Simulation summary

Within derived from HSE06, and from the study of doping limits (r2SCAN, against HSE06's band edges), orthorhombic KGe2SiP3 (space group #26) is found to have an energy difference between the n-type and p-type doping limits of 0.63 eV.
Within derived from HSE06, and from the study of doping limits (r2SCAN+rVV10, against HSE06's band edges), rhombohedral Ga10Se13 (space group #146) is found to have an energy difference between the n-type and p-type doping limits of 0.67 eV.
Within derived from HSE06, and from the study of doping limits (r2SCAN+rVV10, against HSE06's band edges), NaAlGeSe4 (space group I222) is found to have an energy difference between the n-type and p-type doping limits of 0.79 eV.
monoclinic ordered Mg0.75Zn1.25PtO4 (space group #10) was studied in derived from HSE06, and from the study of doping limits (r2SCAN, against HSE06's band edges), where its energy difference between the n-type and p-type doping limits equals 1.33 eV.
orthorhombic Ca2Tl2O5 (space group #36) was studied in derived from HSE06, and from the study of doping limits (r2SCAN, against HSE06's band edges), where its energy difference between the n-type and p-type doping limits equals 0.69 eV.
orthorhombic Zr2HfN4 (space group #63) was studied in derived from HSE06, and from the study of doping limits (r2SCAN, against HSE06's band edges), where its energy difference between the n-type and p-type doping limits equals 1.56 eV.
monoclinic Al2Si34C35O (space group #6) was studied in derived from HSE06, and from the study of doping limits (r2SCAN, against HSE06's band edges), where its energy difference between the n-type and p-type doping limits equals 0.79 eV.
Within derived from HSE06, and from the study of doping limits (r2SCAN+rVV10, against HSE06's band edges), NaMg2InTe4 (space group Pmn21) is found to have an energy difference between the n-type and p-type doping limits of 0.87 eV.
Within derived from HSE06, and from the study of doping limits (r2SCAN, against HSE06's band edges), chalcopyrite-type ZnGeP2 is found to have an energy difference between the n-type and p-type doping limits of 1.85 eV.
triclinic ordered ZnIn0.5Al1.5Se4 (space group #1) was studied in derived from HSE06, and from the study of doping limits (r2SCAN+rVV10, against HSE06's band edges), where its energy difference between the n-type and p-type doping limits equals 1.26 eV.
orthorhombic Hg2SiO4 (space group #70) was studied in derived from HSE06, and from the study of doping limits (r2SCAN+rVV10, against HSE06's band edges), where its energy difference between the n-type and p-type doping limits equals 2.71 eV.
Within derived from HSE06, and from the study of doping limits (r2SCAN, against HSE06's band edges), tetragonal GaZn2AgO4 (space group #121) is found to have an energy difference between the n-type and p-type doping limits of 0.59 eV.
Within derived from HSE06, and from the study of doping limits (r2SCAN+rVV10, against HSE06's band edges), MgZnGa2Al2Te2Se6 (space group C2) is found to have an energy difference between the n-type and p-type doping limits of 0.84 eV.
Within derived from HSE06, and from the study of doping limits (r2SCAN+rVV10, against HSE06's band edges), monoclinic Al2ZnTe2Se2 (space group #5) is found to have an energy difference between the n-type and p-type doping limits of 1.31 eV.
Within derived from HSE06, and from the study of doping limits (r2SCAN+rVV10, against HSE06's band edges), orthorhombic Zn4PSeSCl (space group #59) is found to have an energy difference between the n-type and p-type doping limits of 0.53 eV.
Ag2ZnSiS4 (space group Pc) was studied in derived from HSE06, and from the study of doping limits (r2SCAN, against HSE06's band edges), where its energy difference between the n-type and p-type doping limits equals 1.49 eV.